First-principles data

Calculations on the (103) surface of LaMgPtGe2 [I-4m2] (ending in Pt over Ge) with r2SCAN yield a vacuum work function of 3.99 eV.